Simulation summary

- ThRu₂Si₂ (thorium ruthenium silicide) (I4/mmm), (105) surface plane: r²SCAN+rVV10 electron work function 3.7 eV
- intermetallic Ni₂Sn (P6₃/mmc), (213̄1) surface plane, without spin polarization: DFT-r2SCAN electron work function 4.5 eV
- Sc₂Zr₃Si₃ (scandium zirconium silicide) (P6₃/mcm), (112̄2) surface plane: DFT-r2SCAN electron work function 3.5 eV
- HfTi₂N₂ (hafnium titanium nitride) (Immm), (105) surface plane: DFT-r2SCAN electron work function 3.1 eV
- Cu9Ta8O24 (C2/m), (110) surface: DFT-r2SCAN electron work function 3.6 eV
- Ti3Ru6AlGe2 (Immm), (100) surface: DFT-r2SCAN electron work function 4.4 eV
- intermetallic V₂Re (P3̄m1), (112̄1) surface plane: DFT-r2SCAN electron work function 4.1 eV
- Pd2 S1 Te3 (P3̄m1), (0001) surface plane: r²SCAN+rVV10 electron work function 6.1 eV